Q: What does RPBE on r2SCAN geometries give for the Si PKA in cubic silicon (Si) (#227) (struck atom bonded to 4 Si, 17.2 eV transferred, single event, 144 atoms per cell, 0 K, initial momentum along [1 -0.62 0.12], 43° off the direction to a bonded atom, Si lying 3.7 Å downrange at a lateral offset of 1.0 Å) (remark: not checked against measurements)?
A: The maximum potential energy along the trajectory relative to the perfect crystal is 13.43 eV.

Task: estimate the r2SCAN molecular dynamics result for the Si PKA in silicon nitride (Si$_{3}$N$_{4}$) (structure: β-Si$_{3}$N$_{4}$, coordination: 4 N, cell: 182 atoms, temperature: 0 K, knock-on direction: approx. 3° off [10-10], angle from direction to a bonded neighbor: 51°, impact parameter: 1.1 Å to Si 2.8 Å ahead, recoil energy: 35.7 eV, one trajectory).
Answer: ΔE$_{pot}$ at 3.59 fs (relative to the pristine crystal) 4.87 eV, ΔE$_{pot}$ at 5.06 fs (relative to the pristine crystal) 7.75 eV, ΔE$_{pot}$ at 7.39 fs (relative to the pristine crystal) 10.52 eV, ΔE$_{pot}$ at 10.83 fs (relative to the pristine crystal) 13.94 eV, ΔE$_{pot}$ at 16.9 fs (relative to the pristine crystal) 16.91 eV and ΔE$_{pot}$ at 24.93 fs (relative to the pristine crystal) 19.84 eV